DFT results

compound, space group, functional, result, observed
Cs3BaGe2Cl9, #164, r²SCAN+rVV10 shifted to the HSE06 gap, refractive index in the long-wavelength limit 1.90; high-frequency dielectric constant 3.61; index of refraction n for 589 nm light 1.99; double refraction at long wavelengths 0.003; optical anisotropy Δn (589 nm) 0.009; Abbe number (νd) 13, -
FrLa2AgS4, #63, r²SCAN+rVV10 shifted to the HSE06 gap, refractive index in the long-wavelength limit 2.34; high-frequency dielectric constant 5.47; index of refraction n for 589 nm light 2.48; double refraction at long wavelengths 0.068; optical anisotropy Δn (589 nm) 0.089; absorption threshold for vertical transitions at α = 1 μm⁻¹ 3.40 eV, -
Sn4SeS3, Pmn21, r²SCAN+rVV10 shifted to the HSE06 gap, refractive index in the long-wavelength limit 3.54; high-frequency dielectric constant 12.6; index of refraction n for 589 nm light 4.55; double refraction at long wavelengths 0.528; optical anisotropy Δn (589 nm) 1.411; absorption threshold for vertical transitions at α = 1 μm⁻¹ 0.94 eV, -
KLu2F7, #65, r²SCAN shifted to the HSE06 gap, refractive index in the long-wavelength limit 1.45; high-frequency dielectric constant 2.09; index of refraction n for 589 nm light 1.45; double refraction at long wavelengths 0.003; optical anisotropy Δn (589 nm) 0.003; Abbe number (νd) 110, -
Ni2W(CN)8, #140, r²SCAN shifted to the HSE06 gap, refractive index in the long-wavelength limit 1.77; high-frequency dielectric constant 3.14; index of refraction n for 589 nm light 1.84; double refraction at long wavelengths 0.019; optical anisotropy Δn (589 nm) 0.015; absorption threshold for vertical transitions at α = 1 μm⁻¹ 2.73 eV, -
C20H18Cr, #14, r²SCAN+rVV10 shifted to the HSE06 gap, refractive index in the long-wavelength limit 1.88; high-frequency dielectric constant 3.52; index of refraction n for 589 nm light 2.00; double refraction at long wavelengths 0.317; optical anisotropy Δn (589 nm) 0.470; absorption threshold for vertical transitions at α = 1 μm⁻¹ 2.30 eV, -
C8H10Cl2O4Pb2, #14, r²SCAN+rVV10 shifted to the HSE06 gap, refractive index in the long-wavelength limit 1.87; high-frequency dielectric constant 3.49; index of refraction n for 589 nm light 1.91; double refraction at long wavelengths 0.077; optical anisotropy Δn (589 nm) 0.083; Abbe number (νd) 33, -
HgZnNi2F8, #65, r²SCAN+U shifted to the HSE06 gap, refractive index in the long-wavelength limit 1.59; high-frequency dielectric constant 2.53; index of refraction n for 589 nm light 1.61; double refraction at long wavelengths 0.028; optical anisotropy Δn (589 nm) 0.029; Abbe number (νd) 49, -
NaTl2F7, R-3m, r²SCAN shifted to the HSE06 gap, refractive index in the long-wavelength limit 1.64; high-frequency dielectric constant 2.70; index of refraction n for 589 nm light 1.67; double refraction at long wavelengths 0.065; optical anisotropy Δn (589 nm) 0.068; Abbe number (νd) 29, -
Tutton's salt Tl2Co(SO4)2·6H2O, -, r²SCAN+U shifted to the HSE06 gap, refractive index in the long-wavelength limit 1.64; high-frequency dielectric constant 2.68; index of refraction n for 589 nm light 1.66; double refraction at long wavelengths 0.011; optical anisotropy Δn (589 nm) 0.012; Abbe number (νd) 49, "refractive index 1.6238 (at 589 nm, greatest principal value), size of the birefringence 0.0229 (monoclinic Tutton's salt, single crystal, at 589 nm)"
SrHfGeO5, #15, r²SCAN shifted to the HSE06 gap, refractive index in the long-wavelength limit 1.82; high-frequency dielectric constant 3.32; index of refraction n for 589 nm light 1.85; double refraction at long wavelengths 0.059; optical anisotropy Δn (589 nm) 0.064; Abbe number (νd) 49, -
CsZnCl3, #12, r²SCAN+rVV10 shifted to the HSE06 gap, refractive index in the long-wavelength limit 1.68; high-frequency dielectric constant 2.81; index of refraction n for 589 nm light 1.70; double refraction at long wavelengths 0.034; optical anisotropy Δn (589 nm) 0.037; Abbe number (νd) 47, -
Ba2Co3F10, #12, r²SCAN+U shifted to the HSE06 gap, refractive index in the long-wavelength limit 1.56; high-frequency dielectric constant 2.44; index of refraction n for 589 nm light 1.57; double refraction at long wavelengths 0.007; optical anisotropy Δn (589 nm) 0.007; Abbe number (νd) 76, -
Cs4KNaSb2, #187, r²SCAN+rVV10 shifted to the HSE06 gap, refractive index in the long-wavelength limit 2.59; high-frequency dielectric constant 6.71; index of refraction n for 589 nm light 2.87; double refraction at long wavelengths 0.026; optical anisotropy Δn (589 nm) 0.708; absorption threshold for vertical transitions at α = 1 μm⁻¹ 1.27 eV, -
Tl2HgCl2F2, #139, r²SCAN+rVV10 shifted to the HSE06 gap, refractive index in the long-wavelength limit 2.01; high-frequency dielectric constant 4.02; index of refraction n for 589 nm light 2.07; double refraction at long wavelengths 0.145; optical anisotropy Δn (589 nm) 0.173; Abbe number (νd) 21, -
K4NaCuO2S, #123, r²SCAN+rVV10 shifted to the HSE06 gap, refractive index in the long-wavelength limit 1.73; high-frequency dielectric constant 2.98; index of refraction n for 589 nm light 1.79; double refraction at long wavelengths 0.018; optical anisotropy Δn (589 nm) 0.025; absorption threshold for vertical transitions at α = 1 μm⁻¹ 3.23 eV, -
NaLiY2Te4, P2/m, r²SCAN shifted to the HSE06 gap + spin-orbit coupling, refractive index in the long-wavelength limit 2.67; high-frequency dielectric constant 7.12; index of refraction n for 589 nm light 3.05; double refraction at long wavelengths 0.150; optical anisotropy Δn (589 nm) 0.307; absorption threshold for vertical transitions at α = 1 μm⁻¹ 2.49 eV, -
Rb2Sc2USe6, C2/m, r²SCAN+rVV10 shifted to the HSE06 gap, refractive index in the long-wavelength limit 2.25; high-frequency dielectric constant 5.08; index of refraction n for 589 nm light 2.39; double refraction at long wavelengths 0.209; optical anisotropy Δn (589 nm) 0.298; absorption threshold for vertical transitions at α = 1 μm⁻¹ 2.44 eV, -
Cs2Rb3TlCl6, #12, r²SCAN+rVV10 shifted to the HSE06 gap, refractive index in the long-wavelength limit 1.64; high-frequency dielectric constant 2.69; index of refraction n for 589 nm light 1.67; double refraction at long wavelengths 0.005; optical anisotropy Δn (589 nm) 0.006; Abbe number (νd) 35, -
Na4ZrMo4O16, I41/a, r²SCAN shifted to the HSE06 gap, refractive index in the long-wavelength limit 1.94; high-frequency dielectric constant 3.78; index of refraction n for 589 nm light 1.99; double refraction at long wavelengths 0.014; optical anisotropy Δn (589 nm) 0.015; Abbe number (νd) 28, -
Li3TmBi2Se6, #12, r²SCAN shifted to the HSE06 gap, refractive index in the long-wavelength limit 3.03; high-frequency dielectric constant 9.18; index of refraction n for 589 nm light 3.47; double refraction at long wavelengths 0.164; optical anisotropy Δn (589 nm) 0.271; absorption threshold for vertical transitions at α = 1 μm⁻¹ 2.72 eV, -
Ca5Zr3F22, #18, r²SCAN shifted to the HSE06 gap, refractive index in the long-wavelength limit 1.55; high-frequency dielectric constant 2.39; index of refraction n for 589 nm light 1.55; double refraction at long wavelengths 0.030; optical anisotropy Δn (589 nm) 0.030; Abbe number (νd) 89, -
In2TeS4, #87, r²SCAN+rVV10 shifted to the HSE06 gap, refractive index in the long-wavelength limit 2.73; high-frequency dielectric constant 7.46; index of refraction n for 589 nm light 3.01; double refraction at long wavelengths 0.438; optical anisotropy Δn (589 nm) 0.623; absorption threshold for vertical transitions at α = 1 μm⁻¹ 2.82 eV, -
KVMo2O8, C2/c, r²SCAN+U shifted to the HSE06 gap, refractive index in the long-wavelength limit 1.94; high-frequency dielectric constant 3.75; index of refraction n for 589 nm light 2.03; double refraction at long wavelengths 0.047; optical anisotropy Δn (589 nm) 0.108; absorption threshold for vertical transitions at α = 1 μm⁻¹ 2.64 eV, -